DFT results

Task: estimate the DFT-r2SCAN result for tetragonal Rb2PdH4 (P42/mnm).
Answer: average Bader volume of Rb 30.2 Å³, average Bader volume of Pd 28.0 Å³ and average Bader volume of H 12.1 Å³

Task: estimate the DFT-r2SCAN result for rhombohedral ordered Ba0.375Ca0.625 (R-3m).
Answer: shortest Ca–Ca bond length 3.97 Å and shortest Ba–Ba bond length 4.15 Å

Q: What does DFT-r2SCAN give for hexagonal AuCr2HS4 (P-6m2)?
A: The ΔH_f is -0.7 eV/atom.

Task: estimate the DFT-r2SCAN result for tetragonal AgAuBi (P4/nmm) (remark: metallic, and in good metals electrons carry most of the heat).
Answer: Pugh's ductility index (B/G) 4.90, P-wave velocity V_P 2.94 km s⁻¹, transverse elastic wave velocity v_t 1.18 km s⁻¹, v_m 1.33 km s⁻¹, characteristic Debye temperature Θ 142 K and κ_min 0.37 W/(m K)

Q: What does r²SCAN+U give for trigonal Sr3AlV2O9 (P-3m1)?
A: The V local moment is 0.48 μ_B.

Task: estimate the DFT-r2SCAN result for monoclinic La2RuAgIn (P21/m).
Answer: La 5d contribution to N(E_F) in states per eV per La atom 0.58, La 4f contribution to N(E_F) in states per eV per La atom 0.073, Ru 4d contribution to N(E_F) in states per eV per Ru atom 0.46, Ag 4d contribution to N(E_F) in states per eV per Ag atom 0.036, In 5s contribution to N(E_F) in states per eV per In atom 0.062 and In 5p contribution to N(E_F) in states per eV per In atom 0.53

Q: What does DFT-r2SCAN give for orthorhombic CaAg (Pnma)?
A: The average Bader charge of Ca is 1.35 e and the average Bader charge of Ag is -1.35 e.

Q: What does DFT-r2SCAN give for monoclinic copper(II) phosphate (Cu3(PO4)2) (P21/c)?
A: The ΔH_f is -1.7 eV/atom.
As measured, Cu3(PO4)2 (P-1) has a formation enthalpy of -1.779 eV/atom (298 K).

Q: What does r²SCAN+rVV10 give for monoclinic TlHfSe2F (P21/m)?
A: The electron mass parallel to the b-axis is 0.26 m_0, the effective electron mass at 6° to the c direction is 3.4 m_0 and the effective mass of conduction electrons along a direction inclined 6° to the reciprocal lattice vector a* is 22 m_0.

Task: estimate the DFT-r2SCAN result for rhombohedral NbV2W2 (R-3m).
Answer: DOS at the Fermi level 1.07 per eV per atom

Q: What does r²SCAN shifted to the HSE06 gap give for NpO2Cl2 (Pnma)?
A: The long-wavelength index of refraction is 2.01, the electronic dielectric constant is 4.06, the n at 589 nm is 2.13, the double refraction at long wavelengths is 0.286, the birefringence at 589 nm is 0.428 and the energy at which direct absorption first reaches 1 per micrometre is 2.73 eV.

Task: estimate the DFT-r2SCAN result for monoclinic LaPt2Ge2 (P21/m).
Answer: density of states at the Fermi energy including spin-orbit interaction 0.46 per eV per atom

Q: What does r²SCAN+rVV10 give for triclinic C18H14N2O3 (P-1)?
A: The energy offset between the first and second valence bands is 0.00 eV.

Q: What does DFT-r2SCAN give for tetragonal Ba2SrMg (P4mm)?
A: The absorption cross section per particle volume (C_abs/V) for a small sphere immersed in water, 400 to 700 nm is 45 μm²/μm³ and the absorption cross section per particle volume (C_abs/V) for a small sphere immersed in water, 700 to 1350 nm is 8.3 μm²/μm³.

Q: What does DFT-r2SCAN give for Zr2Pd4Zn3 (C2/m)?
A: The Zr 4d contribution to N(E_F) in states per eV per Zr atom is 0.74, the Pd 4d contribution to N(E_F) in states per eV per Pd atom is 0.15 and the Zn 3d contribution to N(E_F) in states per eV per Zn atom is 0.008.

Q: What does DFT-r2SCAN give for cubic LaAg4In (F-43m)?
A: The average Bader volume of La is 22.1 Å³, the average Bader volume of Ag is 19.8 Å³ and the average Bader volume of In is 25.6 Å³.

Task: estimate the DFT-r2SCAN result for monoclinic La6N5S (C2/m).
Answer: ε″ (interband, 0.5 eV) 3.9, ε″ (interband, 0.75 eV) 0.84, ε″ (interband, 1 eV) 0.33, ε″ (interband, 1.25 eV) 0.22, ε″ (interband, 1.5 eV) 0.35 and ε″ (interband, 2 eV) 2.7

Q: What does r²SCAN+rVV10 give for monoclinic AgBr2Cl6 (C2/c)?
A: The total magnetic moment per atom is 0.0 μ_B/atom.

Q: What does r²SCAN+U+rVV10 shifted to the HSE06 gap give for orthorhombic Cs2LiTiCl6 (Immm)?
A: The direct absorption coefficient at 589 nm is 0.00 per μm and the ideal solar conversion efficiency of a 0.5 micron thick PV cell without phonon-assisted absorption is 1.6 %.

Q: What does DFT-r2SCAN give for trigonal copper chromium disulfide (CuCrS2) (P3m1)?
A: The average Bader charge of Cu is 0.59 e, the average Bader charge of Cr is 1.39 e and the average Bader charge of S is -0.99 e.

Task: estimate the DFT-r2SCAN result for tetragonal Rb3AlF7 (P4/mbm).
Answer: volume per atom 17 Å3/atom

Task: estimate the DFT-r2SCAN result for rhombohedral Ag6Zn12Al (R-3).
Answer: ε_1 at 633 nm -25 and absorptive part ε_2 of the complex permittivity for 633 nm light 32

Q: What does r²SCAN+SOC give for SrBeHf2N4 (Cmcm)?
A: The r2SCAN band gap with spin-orbit coupling is 0.98 eV.

Task: estimate the DFT-r2SCAN result for Al(SeO4)F (C2/c).
Answer: distance between the nearest selenium and oxygen atoms 1.63 Å and distance between the nearest aluminum and fluorine atoms 1.81 Å